First-principles data

MFM capacitor at V = 0 (film: Pca21 Hf0.5Zr0.5O2 (001), both electrodes: TiN (111) with Ti termination), 8 cation planes thick, ordered alloy, rock-salt TiN strained to fit the film, abrupt single-domain model, polarization counted from cubic fluorite, with Nb in place of the metal of the electrode's first plane at its top interface, at the top electrode by PBEsol with a finer k-mesh on r2SCAN+rVV10 geometries (remark: the same calculation in r2SCAN+rVV10 missed its lab check; includes any change in the interface's bonding) => change in electron Schottky barrier height on polarization reversal (P away from minus toward the electrode) -0.77 eV
short-circuited TiN(111)/Al0.67Sc0.33N(0001)/TiN(111) capacitor with a wurtzite film and Ti-terminated electrodes, 8 cation planes thick, ordered alloy with zigzag chains of the rarer cation, rock-salt TiN strained to fit the film, abrupt single-domain model, with Ru in place of the metal of the electrode's first plane at its top interface, at the bottom electrode by TASK on r2SCAN+rVV10 geometries (remark: the same calculation in r2SCAN+rVV10 missed its lab check; the electrode is strained by up to 5.6%; an electrode reconstructed; includes any change in the interface's bonding) => change in electron Schottky barrier height on polarization reversal (P away from minus toward the electrode) -1.14 eV
MFM capacitor at V = 0 (film: Pca21 ZrO2 (001), both electrodes: TiN (111) with Ti termination), 8 cation planes thick, rock-salt TiN strained to fit the film, abrupt single-domain model, polarization counted from cubic fluorite, with 1 O removed for each outermost cation at its top interface, at the top electrode by PBEsol with a finer k-mesh on r2SCAN+rVV10 geometries (remark: the same calculation in r2SCAN+rVV10 missed its lab check; a band edge is near the Fermi level in r2SCAN+rVV10, so carriers may spill into the film; electrons in the film probably pin an interface's barrier; includes any change in the interface's bonding) => change in electron Schottky barrier height on polarization reversal (P away from minus toward the electrode) 0.78 eV
ferroelectric Pca2_1 ZrO2(001) film sandwiched between W(110) electrodes under short-circuit conditions, 8 cation planes thick, bcc W strained to fit the film, abrupt single-domain model, polarization counted from cubic fluorite, with 1/2 O added and 1/2 H added for each outermost cation at its top interface, at the top electrode by PBEsol on r2SCAN+rVV10 geometries (remark: the same calculation in r2SCAN+rVV10 missed its lab check; includes any change in the interface's bonding) => change in electron Schottky barrier height on polarization reversal (P away from minus toward the electrode) 0.05 eV
MFM capacitor at V = 0 (film: Pca21 ZrO2 (001), both electrodes: WN (0001) with W termination), sharp-interface monodomain model, 8 cation planes, WN (NiAs prototype) strained to the film's in-plane cell, cubic fluorite reference for P by LDA on r2SCAN+rVV10 geometries (remark: the same calculation in r2SCAN+rVV10 missed its lab check; the electrode is strained by up to 6.8%; includes any change in the interface's bonding) => change in electron Schottky barrier height on polarization reversal (P away from minus toward the electrode) -0.20 eV
ferroelectric Pca2_1 Hf0.5Zr0.5O2(001) film sandwiched between V(111) electrodes under short-circuit conditions, sharp-interface monodomain model, 8 cation planes, ordered alloy supercell, V (bcc, Im-3m) strained to the film's in-plane cell, cubic fluorite reference for P by PBEsol on r2SCAN+rVV10 geometries (remark: the same calculation in r2SCAN+rVV10 missed its lab check; an electrode reconstructed; includes any change in the interface's bonding) => change in electron Schottky barrier height on polarization reversal (P away from minus toward the electrode) -0.20 eV
short-circuited TaC(111)/Al0.75Y0.25N(0001)/TaC(111) capacitor with a wurtzite film and Ta-terminated electrodes, ferroelectric: 8 cation layers, single domain, ordering: zigzag minority-cation chains, electrodes: rock-salt TaC strained to the ferroelectric, interfaces: abrupt by spin-polarized r2SCAN+rVV10 on geometries relaxed without spin (remark: the same calculation in r2SCAN+rVV10 missed its lab check; the electrode is strained by up to 6.2%; includes any change in the interface's bonding) => change in electron Schottky barrier height on polarization reversal (P away from minus toward the electrode) -0.33 eV
short-circuited CoSi2(111)/Ga0.67Sc0.33N(0001)/CoSi2(111) capacitor with a wurtzite film and Si-terminated electrodes, N = 8 cation planes, ordered alloy, minority cation in zigzag chains, fluorite-type CoSi2 strained to the film, abrupt monodomain model by PBEsol on r2SCAN+rVV10 geometries (remark: the same calculation in r2SCAN+rVV10 missed its lab check; includes any change in the interface's bonding) => change in electron Schottky barrier height on polarization reversal (P away from minus toward the electrode) -0.56 eV
ferroelectric Pca2_1 Hf0.5Zr0.5O2(001) film sandwiched between Mo(110) electrodes under short-circuit conditions, sharp-interface monodomain model, 10 cation planes, ordered alloy supercell, Mo (bcc, Im-3m) strained to the film's in-plane cell, cubic fluorite reference for P by LDA on r2SCAN+rVV10 geometries (remark: the same calculation in r2SCAN+rVV10 missed its lab check; includes any change in the interface's bonding) => change in electron Schottky barrier height on polarization reversal (P away from minus toward the electrode) 0.11 eV
short-circuited Ir(111)/Hf0.5Zr0.5O2(111)/Ir(111) capacitor with the film in the ferroelectric Pca2_1 phase, 6 cation planes thick, ordered alloy, fcc Ir strained to fit the film, abrupt single-domain model, polarization counted from cubic fluorite, with 1/2 F added for each outermost cation at its top interface, at the top electrode by TASK on r2SCAN+rVV10 geometries (remark: the same calculation in r2SCAN+rVV10 missed its lab check; includes any change in the interface's bonding) => change in electron Schottky barrier height on polarization reversal (P away from minus toward the electrode) -0.16 eV
short-circuited IrAl(001)/Ga0.67Sc0.33N(0001)/IrAl(001) capacitor with a wurtzite film and Al-terminated electrodes, abrupt-interface single-domain slab with 8 cation planes, minority cations forming ordered zigzag chains, film lattice imposed in plane on CsCl-type IrAl by spin-polarized r2SCAN+rVV10 on geometries relaxed without spin (remark: the same calculation in r2SCAN+rVV10 missed its lab check; includes any change in the interface's bonding) => change in electron Schottky barrier height on polarization reversal (P away from minus toward the electrode) -1.22 eV
a shorted capacitor of polar (Pca21) Hf0.5Zr0.5O2 (001) between W(110) electrodes, 8 cation planes thick, ordered alloy, bcc W strained to fit the film, abrupt single-domain model, polarization counted from cubic fluorite, with Ta in place of the metal of the electrode's first plane at its top interface, at the bottom electrode by TASK on r2SCAN+rVV10 geometries (remark: the same calculation in r2SCAN+rVV10 missed its lab check; includes any change in the interface's bonding) => change in electron Schottky barrier height on polarization reversal (P away from minus toward the electrode) -0.58 eV
a shorted capacitor of wurtzite Al0.67Sc0.33N (0001) on W(110) and under Al(111), 8 cation planes thick, ordered alloy with zigzag chains of the rarer cation, bcc W and fcc Al strained to fit the film, abrupt single-domain model, at the top electrode by PBEsol with a finer k-mesh on r2SCAN+rVV10 geometries (remark: the same calculation in r2SCAN+rVV10 missed its lab check; an electrode reconstructed; includes any change in the interface's bonding) => change in electron Schottky barrier height on polarization reversal (P away from minus toward the electrode) -0.06 eV
shorted capacitor of wurtzite Al0.67Sc0.33N (0001) on Pt(111) and under W-ended WN(0001), 8 cation planes thick, ordered alloy with zigzag chains of the rarer cation, fcc Pt and NiAs-type WN strained to fit the film, abrupt single-domain model, at the top electrode by PBEsol with a finer k-mesh on r2SCAN+rVV10 geometries (remark: the same calculation in r2SCAN+rVV10 missed its lab check; includes any change in the interface's bonding) => change in electron Schottky barrier height on polarization reversal (P away from minus toward the electrode) -0.66 eV
short-circuited Au(001)/PbZr0.5Ti0.5O3(001)/Au(001) capacitor with a tetragonal P4mm film, 16 cation planes thick, ending in (Zr,Ti)O2 below and PbO above, ordered alloy, fcc Au strained to fit the film, abrupt single-domain model, at the top electrode by TASK on r2SCAN+rVV10 geometries (remark: the same calculation in r2SCAN+rVV10 missed its lab check; sensitive to the k-mesh; includes any change in the interface's bonding) => change in electron Schottky barrier height on polarization reversal (P away from minus toward the electrode) 1.74 eV
short-circuited Pt(111)/Hf0.5Zr0.5O2(111)/Pt(111) capacitor with the film in the ferroelectric Pca2_1 phase, monodomain ordered-alloy ferroelectric 8 cation layers thick, fcc Pt constrained to its in-plane lattice, abrupt interfaces, polarization with respect to Fm-3m fluorite by PBEsol with a finer k-mesh on r2SCAN+rVV10 geometries (remark: the same calculation in r2SCAN+rVV10 missed its lab check; an electrode reconstructed; includes any change in the interface's bonding) => change in electron Schottky barrier height on polarization reversal (P away from minus toward the electrode) 0.01 eV
ferroelectric Pca2_1 Hf0.5Zr0.5O2(111) film sandwiched between Ru(0001) electrodes under short-circuit conditions, 6 cation planes thick, ordered alloy, hcp Ru strained to fit the film, abrupt single-domain model, polarization counted from cubic fluorite, with Mg in place of all the outermost cations and 1 O removed for each outermost cation at its top interface, at the top electrode by PBEsol on r2SCAN+rVV10 geometries (remark: the same calculation in r2SCAN+rVV10 missed its lab check; includes any change in the interface's bonding) => change in electron Schottky barrier height on polarization reversal (P away from minus toward the electrode) 0.55 eV
short-circuited Pt(111)/wurtzite Al0.67Sc0.33N(0001)/Pt(111) capacitor, 8 cation planes thick, ordered alloy with zigzag chains of the rarer cation, fcc Pt strained to fit the film, abrupt single-domain model, with Ti in place of the metal of the electrode's first plane at its top interface, at the bottom electrode by TASK on r2SCAN+rVV10 geometries (remark: the same calculation in r2SCAN+rVV10 missed its lab check; an electrode reconstructed; includes any change in the interface's bonding) => change in electron Schottky barrier height on polarization reversal (P away from minus toward the electrode) -0.58 eV
short-circuited Ir(001)/PbZr0.5Ti0.5O3(001)/Ir(001) capacitor with a tetragonal P4mm film, film of 17 cation planes with (Zr,Ti)O2 termination, ordered alloy, fcc Ir strained to match the film, sharp interfaces with a single domain by TASK on r2SCAN+rVV10 geometries (remark: the same calculation in r2SCAN+rVV10 missed its lab check; carriers spilled into the film in r2SCAN+rVV10, so barriers and fields reflect a pinned band edge, not the interface; includes any change in the interface's bonding) => change in electron Schottky barrier height on polarization reversal (P away from minus toward the electrode) 1.46 eV
ferroelectric Pca2_1 ZrO2(001) film sandwiched between Re(0001) electrodes under short-circuit conditions, 8 cation layers, hexagonal close-packed Re strained into lattice match with the film, sharp-interface monodomain model, P relative to Fm-3m fluorite by PBEsol on r2SCAN+rVV10 geometries (remark: the same calculation in r2SCAN+rVV10 missed its lab check; the electrode is strained by up to 6.0%; includes any change in the interface's bonding) => change in electron Schottky barrier height on polarization reversal (P away from minus toward the electrode) -0.83 eV
shorted Hf0.5Zr0.5O2 FeCAP (Pca21 phase, (001) orientation) with RuAl(110) on both sides, 8 cation planes thick, ordered alloy, CsCl-type RuAl strained to fit the film, abrupt single-domain model, polarization counted from cubic fluorite, with 1/2 O removed and 1/2 N added for each outermost cation at its top interface, at the bottom electrode by r2SCAN+rVV10 (remark: this method missed its lab check; includes any change in the interface's bonding) => change in electron Schottky barrier height on polarization reversal (P away from minus toward the electrode) -0.02 eV, screening length λ_eff -0.002 angstrom
short-circuited TiC(111)/Zn0.67Mg0.33O(0001)/TiC(111) capacitor with a wurtzite film and Ti-terminated electrodes, monodomain film with 8 cation planes, chemically ordered with the minority cation in zigzag chains, lattice mismatch taken up by straining the rocksalt TiC by LDA on r2SCAN+rVV10 geometries (remark: the same calculation in r2SCAN+rVV10 missed its lab check; the electrode is strained by up to 6.1%; an interface reacted; carriers spilled into the film in r2SCAN+rVV10, so barriers and fields reflect a pinned band edge, not the interface; includes any change in the interface's bonding) => change in electron Schottky barrier height on polarization reversal (P away from minus toward the electrode) -0.97 eV
short-circuited IrAl(001)/Zn0.67Mg0.33O(0001)/IrAl(001) capacitor with a wurtzite film and Al-terminated electrodes, 8 cation layers, ordered alloy with the minority cation in zigzag chains, CsCl-structure IrAl electrodes strained to the film's in-plane lattice, single domain by RPBE on r2SCAN+rVV10 geometries (remark: the same calculation in r2SCAN+rVV10 missed its lab check; the electrode is strained by up to 6.2%; an interface reacted; a band edge is near the Fermi level in r2SCAN+rVV10, so carriers may spill into the film; includes any change in the interface's bonding) => change in electron Schottky barrier height on polarization reversal (P away from minus toward the electrode) -0.58 eV
ferroelectric Pca2_1 HfO2(001) film sandwiched between Mo(110) electrodes under short-circuit conditions, 8 cation planes thick, bcc Mo strained to fit the film, abrupt single-domain model, polarization counted from cubic fluorite, with 1/2 O added and 1/2 H added for each outermost cation at its top interface, at the top electrode by TASK on r2SCAN+rVV10 geometries (remark: the same calculation in r2SCAN+rVV10 missed its lab check; includes any change in the interface's bonding) => change in electron Schottky barrier height on polarization reversal (P away from minus toward the electrode) 0.31 eV